DFT results

We ran r2SCAN+rVV10, calibrated on rhombohedral Rb₂SnAs₂O₆ (R-3m, #166) and found that its δ_IS(¹¹⁹Sn) is 0.18 mm/s.